First-principles data

Crystal & Symmetry & System & Theory & Ionisation energy [eV] \\
\hline
tetragonal beryllium diphosphide & P4_12_12 & (0 0 1) surface plane, 17.0 Å thick film & MS2 & 5.62 \\
monoclinic ordered Mg0.25Cd0.5Zn0.25O & C2/m & (0 1 0) surface plane, 4.7 Å thick film & HSE & 4.97 \\
monoclinic NaO2Br & P2_1/c & (0 1 0) surface plane, 5.7 Å thick film & r2SCAN+SOC & 4.61 \\
Re2SSeTe2 & - & sheet & HSE & 5.46 \\
monoclinic Cd2ZnWO6 & P2_1/c & (0 1 0) surface plane, 8.2 Å thick film & GGA-PBEsol & 6.23 \\
CsRbAuCl & R3m & (11-20) surface, 14.4 Å film & MS0 & 4.65 \\
InGa4AsSb4 & Imm2 & (100) surface, 8.7 Å film & DFT-LDA & 4.74 \\
tetragonal MgCu2GeSe4 & I-42m & (1 0 0) surface plane, 14.3 Å thick film & PBEsol+D3 & 5.67 \\